Computed values

Compound	Space group	System	Method	Remark	Result
4H-SiC	P63mc	Ga on Si's site next to S on C's site, 4H polytype, charge 0, spin 1/2, on the hexagonal site of C and the hexagonal site of Si, about C1 symmetry, nucleus: C with 4 Si at 1.87 to 1.90 Å, 4.52 Å from the atom with the most spin	r2SCAN on HSE06 geometries	may not be the lowest state of this charge; the cell is far too small for this state; sensitive to the k-mesh; rough, as it's sensitive to the k-mesh; in a test radical the isotropic part was over 25% off the all-electron value	isotropic ¹³C hyperfine coupling constant 34.6 MHz; ¹³C anisotropic hyperfine parameter b (A∥ = a + 2b) 0.61 MHz
cubic diamond (C)	-	Pd_C, charge 0, spin 1, about C3v symmetry, nucleus: C with 4 C at 1.52 to 1.55 Å, 3.87 Å from the atom with the most spin, mean of 3 alike	PBEsol on HSE06 geometries	-	isotropic ¹³C hyperfine coupling constant 9.26 MHz; ¹³C anisotropic hyperfine parameter b (A∥ = a + 2b) 1.14 MHz; Voronoi spin population of the atom 0.018 electrons